First-principles data

Crystal, Space group, System, Functional, Result
LaIrP, I41md, -, r2SCAN meta-GGA, min. optical phonon freq. at Γ (imag. as negative) 80.48 cm-1
Hf2TaNbC4, P2/m, -, DFT (PBEsol), min. optical phonon freq. at Γ (imag. as negative) 127.9 cm-1; electron-phonon coupling strength λ 0.527; electronic mean free path ℓ at 300 K 6.444 nm
Nb2Ni, P63/mmc, -, DFT (PBEsol), min. optical phonon freq. at Γ (imag. as negative) 44.91 cm-1
Si5C, P3m1, -, r2SCAN meta-GGA, min. optical phonon freq. at Γ (imag. as negative) 109.3 cm-1
FePtCoNi5, P4/mmm, -, DFT (PBEsol), min. optical phonon freq. at Γ (imag. as negative) 121.6 cm-1
Cs2AuAs, Cmcm, "+1.5% biaxial strain in the (001) plane, other dimensions held", DFT (PBEsol), min. optical phonon freq. at Γ (imag. as negative) 31.36 cm-1
CsZn2, Imma, -, DFT-LDA, min. optical phonon freq. at Γ (imag. as negative) -41.64 cm-1
AgZr6Sn, P-6m2, -, DFT (PBEsol), min. optical phonon freq. at Γ (imag. as negative) 66.38 cm-1
Cu2HgBrCl2I, P1, -, HSE06 hybrid DFT, min. optical phonon freq. at Γ (imag. as negative) 31.93 cm-1
Pt3InC, Pm-3m, -, r2SCAN meta-GGA, min. optical phonon freq. at Γ (imag. as negative) -72.60 cm-1
MgSiAsP, I212121, -, MACE-MPA-0 (machine-learned potential), min. optical phonon freq. at Γ (imag. as negative) 100.6 cm-1
YZrZn6, P-6m2, -, MACE-MPA-0 (machine-learned potential), min. optical phonon freq. at Γ (imag. as negative) 50.89 cm-1